Simulation summary

| compound | symmetry | system | theory | remark | result |
|---|---|---|---|---|---|
| HfV4O6 | No. 62 | - | r2SCAN+U | - | magnetization M 0.00 μ_B/atom |
| Ba3FeTiN4 | No. 12 | - | DFT-r2SCAN | - | E_f -1.04 eV/atom |
| PbSn2 | C2/m | (112) surface | DFT-r2SCAN | - | workfunction 3.91 eV |
| KCN (potassium cyanide) | No. 123 | - | DFT-r2SCAN | - | atomic volume 18.6 Å^3/atom |
| CaTiSi2Se6 | R3 | - | DFT-r2SCAN | - | G-modulus 14 GPa; tensile modulus 34 GPa |
| ErMo3 | No. 11 | - | DFT-r2SCAN | 4f moments left out | magnetization M 0.01 μ_B/atom |
| MoNi2Cu | No. 12 | - | DFT-r2SCAN | - | mass density 9.64 g/cc; formation energy with respect to competing phases 38 meV per atom; atomization energy per atom 4.71 eV/atom; electronic DOS g(E_F) 0.43 per eV per atom |
| Sc2Ir2B | No. 47 | - | DFT-r2SCAN | - | magnetization M 0.00 μ_B/atom |